DFT results

With hybrid DFT (HSE06), we obtain for orthorhombic AgSnTe3Y in Cmcm, #63 a calculated smallest valence-to-conduction band separation at the same k-point of 1.46 eV, a calculated band gap with SOC of 0.55 eV and a calculated spin-orbit-corrected direct band-gap energy of 1.38 eV. Calculations on tetragonal MoZnZr2 in P4/mmm, #123 with DFT (r2SCAN) yield an ε_2^inter(0.5 eV) of 71, an ε_2^inter(0.75 eV) of 44, an ε_2^inter(1 eV) of 30, an ε_2^inter(1.25 eV) of 23, an ε_2^inter(1.5 eV) of 18 and an ε_2^inter(2 eV) of 18. With DFT (r2SCAN), we obtain for rhombohedral Nb3Sb2V3 in R32, #155 an ε_2^inter(3 eV) of 18 and an ε_2^inter(5 eV) of 8.6. With DFT (r2SCAN), we obtain for tetragonal Ge2PtZr2 in P4/mbm, #127 a N_4d(E_F) of Zr in states/(eV·Zr atom) of 1.03, a N_5d(E_F) of Pt in states/(eV·Pt atom) of 0.42, a N_4s(E_F) of Ge in states/(eV·Ge atom) of 0.006 and a N_4p(E_F) of Ge in states/(eV·Ge atom) of 0.11. Calculations on orthorhombic Ge2MnTi8 in Immm, #71 with DFT (r2SCAN) yield a Ti 3d electron count per atom (filled states) of 3.0, a mean energy of the filled titanium 3d states measured from the Fermi level of -1.59 eV, a Mn 3d electron count per atom (filled states) of 6.0, a mean energy of the filled manganese 3d states measured from the Fermi level of -1.99 eV, a Ge 4s electron count per atom (filled states) of 1.4 and a mean energy of the filled germanium 4s states measured from the Fermi level of -9.47 eV. Calculations on tetragonal GaHfLa in P4/nmm, #129 with DFT (r2SCAN) yield a N(E_F) with SOC of 0.82 per eV per atom. Calculations on tetragonal Pd5SiZn in P4/mmm, #123 with DFT (r2SCAN) yield a lightness in the CIE L*a*b* color space of 80, a CIELAB a* of 2, a CIE b* of -2 and a C* of 3. Calculations on MnPd6Ga2 in C2/m with DFT (r2SCAN) yield a shear elastic modulus of 34.7 GPa, an elastic modulus (E) of 97.3 GPa, a lateral contraction ratio ν of 0.40, a ρ of 10.5 g/cm^3, a bulk modulus B of 164 GPa and a universal anisotropy of 3.1. With DFT (r2SCAN), we obtain for tetragonal InLa2Zn7 in P-4m2, #115 a zz component of the La electric-field-gradient tensor in its principal axis system of 6.63 ×10²¹ V/m², a η_Q(La) of 0.21, a size of the La NMR quadrupolar coupling C_Q of 33.0 MHz, a highest nuclear quadrupole resonance frequency of lanthanum of 7.05 MHz, a zz component of the In electric-field-gradient tensor in its principal axis system of -9.17 ×10²¹ V/m² and a η_Q(In) of 0.00. Calculations on Fe3Pt4Ag in P4/mmm with DFT (r2SCAN) yield a density of states at the Fermi energy of 0.61 per eV per atom. Calculations on La2RhIr in P21/m with DFT (r2SCAN) yield a free-carrier plasma frequency of 2.64 eV, an rms band velocity at the Fermi level of 4.52 ×10⁵ m/s, an interconnect figure of merit ρλ of 34.2 ×10⁻¹⁶ Ω m², a lowest plasma frequency ω_p of 2.27 eV, a plasma frequency along the direction where it is highest of 3.18 eV and a ρλ product along the best axis of 25.6 ×10⁻¹⁶ Ω m². With DFT (r2SCAN), we obtain for tetragonal AsCaFNa2 in P4/mmm, #123 an average electron effective mass of 0.32 m₀.